Eu2Sc2O5 (Ima2) by DFT (r2SCAN) => calculated density 5.97 g/cm^3, energy above the convex hull of competing phases 67 meV atom⁻¹, cohesive energy Ec 6.41 eV atom⁻¹